crystal; symmetry; functional; result
trigonal PbRbAsCl6; P312; r2SCAN+rVV10; "Cl quadrupolar coupling constant C_Q (absolute value) 23.1 MHz; maximum chlorine nuclear quadrupole resonance (NQR) frequency 12.2 MHz"
orthorhombic ZnNiSi; Pnma; DFT (r2SCAN); "Zn quadrupolar coupling constant C_Q (absolute value) 8.54 MHz; maximum zinc nuclear quadrupole resonance (NQR) frequency 2.49 MHz; V_zz at the Si nucleus -2.20 ×10²¹ V/m²; electric field gradient asymmetry η at the silicon nucleus 0.22"
LiInSnCl6; P-31c; r2SCAN+rVV10; "Cl quadrupolar coupling constant C_Q (absolute value) 23.4 MHz; maximum chlorine nuclear quadrupole resonance (NQR) frequency 12.5 MHz"
tetragonal In6Pd4Ba; I-42m; DFT (r2SCAN); "Pd quadrupolar coupling constant C_Q (absolute value) 71.4 MHz; maximum palladium nuclear quadrupole resonance (NQR) frequency 20.7 MHz"
orthorhombic GaInNiO4; Imma; r2SCAN+U; "In quadrupolar coupling constant C_Q (absolute value) 43.3 MHz; maximum indium nuclear quadrupole resonance (NQR) frequency 6.61 MHz; V_zz at the Ga nucleus -1.35 ×10²¹ V/m²; electric field gradient asymmetry η at the gallium nucleus 0.62; Ga quadrupolar coupling constant C_Q (absolute value) 5.60 MHz; maximum gallium nuclear quadrupole resonance (NQR) frequency 2.98 MHz"
monoclinic Nb2CrSe4; C2/m; DFT (r2SCAN); "Nb quadrupolar coupling constant C_Q (absolute value) 20.5 MHz; maximum niobium nuclear quadrupole resonance (NQR) frequency 3.42 MHz"
orthorhombic AlAsS4; I222; r2SCAN+rVV10; "As quadrupolar coupling constant C_Q (absolute value) 3.33 MHz; maximum arsenic nuclear quadrupole resonance (NQR) frequency 1.66 MHz; V_zz at the S nucleus 20.7 ×10²¹ V/m²; electric field gradient asymmetry η at the sulfur nucleus 0.48; S quadrupolar coupling constant C_Q (absolute value) 34.7 MHz; maximum sulfur nuclear quadrupole resonance (NQR) frequency 18.0 MHz"
tetragonal Al2ZnRh4Fe; P4/mmm; DFT (r2SCAN); "Zn quadrupolar coupling constant C_Q (absolute value) 0.172 MHz; maximum zinc nuclear quadrupole resonance (NQR) frequency 0.051 MHz"
Ca2GaSbO6; P21/c; DFT (r2SCAN); "Ga quadrupolar coupling constant C_Q (absolute value) 2.59 MHz; maximum gallium nuclear quadrupole resonance (NQR) frequency 1.32 MHz; V_zz at the Sb nucleus -1.24 ×10²¹ V/m²; electric field gradient asymmetry η at the antimony nucleus 0.86; Sb quadrupolar coupling constant C_Q (absolute value) 16.2 MHz; maximum antimony nuclear quadrupole resonance (NQR) frequency 4.39 MHz"
monoclinic SnSeS; C2/m; r2SCAN+rVV10; "S quadrupolar coupling constant C_Q (absolute value) 9.51 MHz; maximum sulfur nuclear quadrupole resonance (NQR) frequency 4.77 MHz"
tetragonal Ga3Ir4Sr2Ge; P-4m2; DFT (r2SCAN); "Ge quadrupolar coupling constant C_Q (absolute value) 14.6 MHz; maximum germanium nuclear quadrupole resonance (NQR) frequency 2.43 MHz"
monoclinic ScNaP2O7; P21/c; DFT (r2SCAN); "Sc quadrupolar coupling constant C_Q (absolute value) 5.45 MHz; maximum scandium nuclear quadrupole resonance (NQR) frequency 1.15 MHz"